DFT results

Formula; System; Theory; Remark; Energy of the segregated solute minus that of the solute on a substitutional site in bulk W [eV]
Ni at the Σ7 (321)[-111] STGB of bcc W; substituting for W 2.1 Å from the boundary plane, one solute atom per 0.94 nm²; r²SCAN; this method missed its lab check; -0.58